Computed values

RbKTe2 (rubidium potassium telluride) (Pmc2_1)
functional: r2SCAN+rVV10
density ρ: 4.28 g/cc
decomposition energy (negative if stable): 6 meV atom⁻¹
E_coh per atom: 2.71 eV atom⁻¹

ScIn3O6 (scandium indium oxide) (Ia-3)
functional: r2SCAN meta-GGA
magnetic moment per atom: 0.0 μB per atom

Nb2S (niobium sulfide) (C2/m)
functional: r2SCAN meta-GGA
computed band gap: 0.0 eV

YHf2N3 (yttrium hafnium nitride) (P-3m1)
functional: r2SCAN+rVV10
average volume per atom: 12 Å³ per atom

intermetallic HfTiRh2 (P4/mmm)
functional: r2SCAN meta-GGA
average volume per atom: 16 Å³ per atom

cubic titanium disulfide
functional: r2SCAN meta-GGA
magnetic moment per atom: 0.0 μB per atom

GdAg2 (I4/mmm)
functional: r2SCAN meta-GGA
density ρ: 9.49 g/cc
decomposition energy (negative if stable): -25 meV atom⁻¹
E_coh per atom: 3.50 eV atom⁻¹
N(E_F): 0.36 per eV per atom

ludwigite-type B2HfNi5O10
functional: r2SCAN+U
G: 71 GPa
Young's modulus: 188 GPa

C2Te2F6 (P21/c), interstitial H
functional: the study of a defect (r2SCAN+rVV10, against HSE06's band edges)
E_form (mid-gap Fermi level, growth conditions favoring the defect): 0.48 eV

hcp Zn (P63/mmc)
functional: r2SCAN meta-GGA
density ρ: 7.57 g/cc
decomposition energy (negative if stable): 0 meV atom⁻¹
E_coh per atom: 1.47 eV atom⁻¹
N(E_F): 0.18 per eV per atom
measured: density = 7.13 g/cm³ (distorted hcp), cohesive energy = 131 kJ/mol

Zr48CrSi15 (zirconium chromium silicide) (P1)
functional: DFT-LDA
G: 55 GPa
Young's modulus: 144 GPa

Ba3MgO9Sb2 (10-14) surface (P6_3/mmc)
functional: r2SCAN+rVV10
remark: may be polar
surface energy: 1.4 J m-2